DFT results

We ran rev-vdW-DF2 on molecularly adsorbed cyclohexa-1,3-diene on ruthenium (10-15) (chd: 1,3-cyclohexadiene) and found that its shortest C–Ru bond length between adsorbate and surface is 2.19 Å and its maximum C–C bond distance in the adsorbate is 1.53 Å.